Calculated properties

gaseous IrF5 was studied in PBE0-D3(BJ), where its energy of the quintet relative to the triplet equals 16.7 kJ/mol and its energy of the broken-symmetry singlet relative to the triplet equals 26.5 kJ/mol.
gaseous TaEt was studied in r2SCAN-D4//PBE0-D3(BJ), where its energy of the quintet relative to the triplet equals 7.3 kJ/mol and its energy of the broken-symmetry singlet relative to the triplet equals 11.2 kJ/mol.
gaseous Co(CH3N(CH3)CH2CHN(CH3)CH3)Cl2 was studied in PBE0-D3(BJ)//ωB97X-D3(BJ) (remark: spin-contaminated), where its energy of the quintet relative to the triplet equals 27.9 kJ/mol.
Within PBE0-D3(BJ), gaseous CoF is found to have an energy of the quintet relative to the triplet of 6.6 kJ/mol.